We ran DFT (PBEsol) on the band of the bend of OH bonded to two Al (mixed with the rock of CH3 bonded to Si; the 3rd highest in wavenumber of 3 such; 5 modes per cell) at the reacting site before the step O-SiMe3* + Al2Me6 → O-Al2Me5* + SiMe4 (earlier: SiMe3(NMe2) binds at O-H and loses NMe2 as HNMe2) on hydroxylated α-Al2O3(0001), with 15.3 bridging OH per nm² (1.4 nm² cell) (remark: not checked against measurements; rough, from few k-points) and found that its IIR per cell (in-plane, x + y) is 740 km/mol.
We ran hybrid DFT (HSE06) on Ca on Ga's site next to Mn on Ga's site in wurtzite GaN (space group P63mc) (net spin 4 μB at charge -1 and 5 μB at charge -2) (remark: the pair isn't bound at some charges) and found that its mass-weighted lattice relaxation ΔQ between the -1 and -2 charge states is 1.52 amu^½ Å and its ΔR_max between charge states -1 and -2 is 0.21 Å.
We ran HSE06 on r2SCAN geometries on a Zn atom (bonded to 4 O at 1.93 to 2.00 Å) in a-In–Ga–Zn–O with cation ratio In:Ga:Zn = 2:1:3 (non-defective cell, melt-quench realization 6) (remark: such values missed their lab check; a learned potential made the glass) and found that its ⁶⁷Zn quadrupolar coupling constant C_Q is -20.9 MHz.
When an arsenic substitutional on oxygen in wurtzite ZnO (spin magnetic moments of 1 and 0 μB in charge states +4 and +3, respectively) is calculated with DD-r2SCAN + one-dimensional multiphonon theory with HSE06 coupling (remark: it has rearranged away from the named sites; one charge is never the lowest (negative U); the same atoms are lower as another defect; an unsure charge correction; from an extrapolated curve; other routes probably dominate; such values missed their lab check badly, and real capture can be far faster), the σn(T = 300 K) for direct multiphonon capture of an electron at a defect of charge +4 is 5e-20 cm².
When single V atom on freestanding 1H-MoTe₂ monolayer with an Te divacancy formed by removing the top and bottom Te atoms of one column is calculated with HSE06+rVV10 on r2SCAN+rVV10 geometries (remark: not checked against measurements; leaving the opening costs more), the out-of-plane migration barrier through the layer from the landing site is 0.60 eV.
When the reaction SrBr2* → Sr vacancy + SrBr2(g) at a top Sr atom (originally bonded to 7 F) on (111) surface of SrF₂ (1.29 nm² slab cell) is calculated with ωB97M-V//r2SCAN+rVV10 (remark: not checked against measurements; a state may be metastable), the E_des of the etch product is 6.53 eV.
When V on Ru's site at the basal ⟨a⟩ edge dislocation in Ru (space group P6₃/mmc) (slip vector 1/3⟨11-20⟩, slip plane (0001), line sense along ⟨1-100⟩, linear defect density 1 per 9.3 Å) is calculated with DFT (PBEsol), the nearest-neighbor distance of V at the dislocation core is 2.43 Å, the q_Löwdin(V) at the dislocation core is 0.33 e, the core-centre distance of the minimum-energy site is 1.1 Å and the excess Voronoi volume of the lowest-energy site, evaluated in the undecorated dislocation core is -0.6 %.
We ran DFT (r2SCAN) on antimony diffusing by the vacancy mechanism in HfC (space group Fm3̄m) (C-site species + V_C pair, chemical-potential range cut off by elemental precipitation or spontaneous vacancies, stability against other compounds not imposed) (remark: this method missed its lab check; diffusion in real samples may be far faster) and found that its diffusion activation energy at the equilibrium vacancy concentration under Hf-rich conditions is 3.83 eV and its diffusion activation energy at the equilibrium vacancy concentration under C-rich conditions is 5.27 eV.
We ran DFT (r2SCAN) on an In atom (bonded to 5 O; 2.69 Å from the defect) at interstitial H (charge +1; as a hydroxyl; nearest metals In at 2.6 Å, In at 2.7 Å, In at 2.8 Å, Zn at 3.0 Å and In at 3.1 Å) in amorphous ternary oxide containing indium and zinc in a mole ratio of 1 to 1 (remark: such values missed their lab check, which had only other elements; a learned potential made the glass) and found that its ¹¹⁵In quadrupole coupling C_Q (eQV_zz/h) is -212 MHz and its electric field gradient asymmetry parameter is 0.45.
We ran r2SCAN+rVV10 on layered hexagonal phase of GaN containing beryllium at 25% and hafnium at 25% of the cation sites, constrained to stay flat (fully relaxed, single Ga₂₄Be₁₂Hf₁₂N₄₈ SQS) and found that its mean Bader charge on Ga atoms is 1.66 e, its mean Bader charge on Be atoms is 1.74 e, its mean Bader charge on Hf atoms is 2.35 e and its mean Bader charge on N atoms is -1.85 e.
We ran rev-vdW-DF2 on an ordered monolayer of the thiol C6H6S (R-SH → RS* + ½ H2, R = phenyl) on pristine Ir(111) (coverage 5.24 molecules nm⁻², 2 per surface cell) (remark: this kind of calculation missed its lab check) and found that its monolayer height, measured from the uncoated surface's highest atom to the molecules' highest atom with H omitted is 6.1 Å.
We ran DD-PBE0 on HSE06 geometries on Mg on In's site next to Zr on In's site in bixbyite In2O3 (space group Ia-3) (charge +1, spin 1/2, on the In site with 6 O at a mean 2.18 Å and the In site with 6 O at a mean 2.19 Å, about C1 symmetry, nucleus: O with 1 Mg at 2.19 Å and 2 In at 2.19 to 2.29 Å, with the most spin) and found that its a_iso(¹⁷O) is -41.5 MHz, its axial component of the ¹⁷O hyperfine tensor, (A∥ − A_iso)/2 is -116 MHz, its ¹⁷O quadrupole coupling constant is -13.6 MHz and its Voronoi spin population of the atom is 0.775 electrons.
When the aqueous cleavage of the Si-N bond of Si(NH2)3-NH2 (a cluster model of silicon nitride) by HF (6 further explicit waters, etchant at 1 mol/L, associative path) is calculated with ωB97M-V/SMD//B3LYP-D4 (remark: this method missed its lab check; ωB97M-V's Si-N barriers are far below those from measured etch rates), the free energy of activation ΔG_act (25 °C, max. rise from reactants or any prior minimum) is 25.0 kJ mol⁻¹ and the log10 of the per-bond transition state theory rate in s⁻¹ at 25 °C in 1 M etchant is 8.4.
When the gas-phase dissociation YPhCl2⁺ (rearranged) → YPhCl⁺ + Cl is calculated with ωB97M-V//ωB97X-D3(BJ) (remark: not checked against measurements), the dissociation energy at 0 K is 3.41 eV.
We ran HSE06-D3(BJ)//r2SCAN+rVV10 on the reaction O-H* + O-Ti(OEt)3* → (O)2Ti(OEt)2* + EtOH (later ligand exchange; following O-H* + Ti(OEt)4 → O-Ti(OEt)3* + EtOH; the grafted Ti is bonded to one O of the surface) on a-SiO₂ at a surface coverage of 4.1 OH/nm² (A_cell = 1.45 nm²) (remark: r2SCAN+rVV10 missed its lab check on barriers; may be largely strain; one patch of a glass that a learned potential made) and found that its activation energy is 0.80 eV, its ΔE‡_rev (adsorbed products → TS) is 0.57 eV and its effective activation barrier E_eff (maximum height of any state above any preceding state, desorption included) is 1.17 eV.
When an ordered monolayer of the carboxylic acid C3H6O2 (R-COOH → RCOO* + H*, R = ethyl, H* on a surface anion) on unpassivated (110) face of rutile-structured SnO₂ is calculated with BEEF-vdW on rev-vdW-DF2 geometries (remark: this kind of calculation missed its lab check; sensitive to the slab's thickness; at one density or more, not every molecule is bonded to the surface; at one density or more, protons moved, so the layer isn't quite the equation's product), the surface density that minimises the energy per adsorbed molecule (2.33, 3.11 and 4.66 compared) is 2.33 molecules/nm².
When C on Si's site next to O on C's site in 4H-SiC (space group P63mc) (4H polytype, charge +1, Cs symmetry, atom: the defect's O, with 3 Si as neighbours) is calculated with DFT (r2SCAN), the highest local vibrational mode (LVM) frequency with only this atom allowed to move is 520 cm⁻¹, the second-highest vibrational wavenumber from the single-atom partial Hessian (all other atoms frozen) is 512 cm⁻¹ and the Einstein wavenumber along the softest principal axis (all other atoms fixed) is 406 cm⁻¹.
We ran RPBE//rev-vdW-DF2 on SiH₃Cl* → SiH₃* + Cl* on I-precovered, Si-terminated tetragonal MoSi₂(112) (5.6 I/nm²) (slab cell with a surface area of 1.24 nm²) (remark: the surface itself rearranges; the barrier may be too high, as the path starts above the reactants' lowest state; the layer rearranges into a higher form than its reference, and a lower one may exist; the search may have missed a lower arrangement of the layer) and found that its intrinsic activation energy of the surface step, from the adsorbed reactant is 2.60 eV and its reverse activation barrier from the separately adsorbed products is 1.17 eV.
We ran HSE06 ΔSCF on r2SCAN+rVV10 geometries on a C atom (in C6H18HfN3; bonded to 3 H and N; one of 6 alike) of the adsorbed product of the step Hf(NMe2)4 → Hf(NMe2)3* + NMe2* on clean (110)-oriented InAs surface (adsorbed at a surface density of 0.64 × 10¹⁴ per cm²) (remark: not checked against measurements; the product may have lower forms) and found that its core-level shift of C 1s, referenced to C bonded to 3 H and N in isolated Hf(NMe2)4, mean of 8 such atoms is -0.60 eV.
We ran PBE0-D3(BJ)//ωB97X-D3(BJ) on the gas-phase silylation Sc(Me-amd)Cp2 + SiH4 → Sc(SiH3)Cp2 + HMe-amd (HMe-amd: N,N'-dimethylacetamidine, Me-amd: N,N'-dimethylacetamidinate) (remark: not checked against measurements) and found that its enthalpy of reaction at 298 K is 165.7 kJ mol⁻¹.
We ran HSE06 on r2SCAN geometries on an O atom (bonded to 2 Ga and 1 Zn; 2.79 Å from the defect) at an O vacancy (charge 0; the missing O was bonded to 1 Ga and 2 Zn; nearest metals Ga at 1.4 Å, Zn at 1.5 Å, Zn at 1.8 Å, Ga at 3.3 Å and Ga at 3.4 Å) in amorphous ternary oxide containing gallium and zinc in a mole ratio of 1 to 1 (remark: such values missed their lab check; a learned potential made the glass) and found that its electric quadrupole coupling constant C_Q of the O-17 nucleus is 3.17 MHz.
We ran TASK on an O vacancy with added 2 H near the interface of SiO2 on Si(001) (model 2) (0.8 Å into the Si from interface 1) (remark: one site in one model; a metastable level in HSE06; the same calculation in HSE06 missed its lab check) and found that its +2/+1 CTL with respect to the VBM of Si is 0.03 eV and its -1/-2 CTL with respect to the VBM of Si is 0.86 eV.
We ran PBEsol on HSE06 geometries on La on Hf's site next to interstitial H in HfZrO4 (space group Pc) (polar orthorhombic phase, Hf and Zr in alternate (001) planes, charge -1, spin 1/2, about C1 symmetry, nucleus: O with 1 H at 1.02 Å, 1 Hf at 2.09 Å, 1 Zr at 2.22 Å and 1 La at 2.48 Å, 3.51 Å from the atom with the most spin) (remark: this charge is never the stable one) and found that its a_iso(¹⁷O) is -64.6 MHz, its axial component of the ¹⁷O hyperfine tensor, (A∥ − A_iso)/2 is -10.1 MHz, its ¹⁷O quadrupole coupling constant is -5.98 MHz and its Voronoi spin population of the atom is 0.062 electrons.
We ran DFT (r2SCAN) on an O atom (neighbours Ga at 1.98 Å (which has 3 O), In at 2.17 Å (5 O), Zn at 2.17 Å (3 O), In at 2.21 Å (6 O); 2.8 Å from the defect) at an O vacancy with one H 3.4 Å away (charge 0; as H on metal; the missing O was bonded to 3 In and 1 Zn; the metals nearest to the vacant site are Ga at 1.7 Å, In at 1.8 Å, In at 2.3 Å, Zn at 2.9 Å and In at 3.6 Å) in a-In–Ga–Zn–O with cation ratio In:Ga:Zn = 2:1:1 (remark: not checked against measurements; a learned potential made the glass; this form is never the stable one in HSE06) and found that its one-third of the trace of the ¹⁷O hyperfine tensor is -76.0 MHz, its smallest-magnitude principal component of the oxygen-17 hyperfine interaction is -65.0 MHz, its ¹⁷O hyperfine tensor eigenvalue of second-largest magnitude is -65.0 MHz and its ¹⁷O HFC tensor principal value of greatest magnitude is -99.0 MHz.
We ran r2SCAN+rVV10//rev-vdW-DF2 on the reaction Ti(CH₃CH(CH₃)O)4(g) + 2 SiH₃Cl(g) → TiSi₂(s) + 4 CH₃C(CH₃)O(g) + 4 H₂(g) + 2 HCl(g) (remark: this method missed its lab check, putting depositions too far uphill) and found that its electronic energy change of the reaction, ΔE is 7.40 eV, its reaction free energy ΔG(T = 200 °C, pi = 1 bar for each gas) is 1.88 eV, its reaction free energy ΔG(T = 300 °C, pi = 1 bar for each gas) is 0.90 eV and its reaction free energy ΔG(T = 400 °C, pi = 1 bar for each gas) is -0.09 eV.
When the reaction Si2Cl6* → 2 SiCl3* on Ni/Si-terminated NiSi(111) precovered with 2.6 PF3 per nm² (1.16 nm² cell) is calculated with harmonic transition-state theory on rev-vdW-DF2 (remark: this method missed its lab check on clean surfaces' barriers; only an estimate, as no saddle converged; may be too fast, as any rise to the separated fragments isn't counted; further bonds break past the saddle), the log10 of the forward rate constant in s⁻¹ at 200 °C is -2.0, the log10 of the forward rate constant in s⁻¹ at 300 °C is 0.4, the log10 of the forward rate constant in s⁻¹ at 400 °C is 2.0 and the log10 of the probability of reaction per impinging gas molecule at 300 °C, provided the layer does not block it is -13.0.
We ran DD-r2SCAN on an arsenic substitutional on oxygen in baddeleyite (ZrO₂) (O site type: 3 × Zr at mean 2.09 Å, spin polarization 0 μB at q = +5 and 1 μB at q = +4, metastable minimum used for q = +4) (remark: it has rearranged away from the named sites; one charge is never the lowest (negative U)) and found that its (+4/+5) level relative to the valence band maximum is 3.39 eV and its (+4/+5) level's depth below the conduction band minimum is 2.62 eV.
When interstitial argon diffusion in cuprite (Cu₂O) (path: the lowest for long-range travel, charge 0) is calculated with DFT (PBEsol) (remark: not a true saddle in this method; an unconfirmed saddle; not checked against measurements), the E_mig is -0.03 eV.
We ran r2SCAN+rVV10 with PBEsol's Born charges and ε∞ on the Ruddlesden-Popper phase Ba₄Ti₃O₁₀ (stress-free, space group Fmm2, the ideal Ruddlesden-Popper cell's axes a ≤ b, single domain at 0 K and fixed strain) (remark: this method missed its lab check; functionals disagree over twofold along one direction; the cell is polar, so this may be a frozen ferroelectric's response) and found that its static dielectric constant along a is 48.8, its static εr along b is 48.8 and its static permittivity εc is 37.9.
We ran LAK on r2SCAN geometries on a Ga atom (bonded to 4 O; to 5 O without the defect; 3.49 Å from the defect) at an O vacancy (charge +2; the missing O was bonded to 2 In and 2 Ga; nearest metals Ga at 2.1 Å, In at 2.3 Å, Ga at 2.4 Å, In at 2.7 Å and Ga at 3.3 Å) in amorphous In-Ga-Zn oxide (In:Ga:Zn = 2:3:1) (remark: such values missed their lab check; a learned potential made the glass) and found that its ⁷¹Ga quadrupolar coupling constant C_Q is -12.0 MHz.
When an O atom (of a hydroxyl; neighbours Ga at 1.98 Å (which has 4 O), In at 2.24 Å (5 O), In at 2.31 Å (6 O); H at 1.031 Å; 1.03 Å from the defect) at interstitial H (charge +1; as a hydroxyl; nearest metals In at 2.6 Å, In at 2.7 Å, Ga at 2.7 Å, In at 2.8 Å and In at 3.0 Å) in a-In–Ga–Zn–O with cation ratio In:Ga:Zn = 2:1:2 is calculated with LAK ΔSCF on r2SCAN geometries (remark: a learned potential made the glass; without the cell's charged background, about 0.2 eV higher per unit of positive charge), the XPS chemical shift ΔEb of the O 1s level relative to its mean in the defect-free film is 1.36 eV.
We ran harmonic transition-state theory on optB88-vdW//rev-vdW-DF2 on cyclo[CH(SiI₃)CHCHCHCH]* ⟶ (Cp)* + SiI₃* on CoSi₂(110) with mixed Co/Si termination (remark: the same calculation in rev-vdW-DF2 missed its lab check on barriers) and found that its log10 of the forward rate constant in s⁻¹ at 200 °C is 6.7, its log10 of the forward rate constant in s⁻¹ at 300 °C is 8.1, its log10 of the forward rate constant in s⁻¹ at 400 °C is 9.1, its log10 of the reverse rate constant in s⁻¹ at 300 °C, per site at unit coverages is -1.7 and its base-10 logarithm of the reactive sticking coefficient at 300 °C is 0.0.